When HfIrSn [F-43m, no. 216] is calculated with vdW-DF3-opt1, the electronic density of states near the Fermi level (within about 0.2 eV) is 1.338 states/eV per atom and the mean magnitude of the group velocity on the Fermi surface is 2.579 10⁵ m/s. When InAlB2N4 [Pm] (-1.5% uniaxial strain along [001]) is calculated with DFT (r2SCAN), the cell parameter a is 4.767 Å, the lattice constant b is 2.902 Å, the unit-cell parameter c is 5.197 Å, the calculated density is 5.069 g/cm³, the nearest-neighbor distance averaged over all atoms is 1.690 Å and the shortest bond length from Al to its first coordination sphere is 1.892 Å.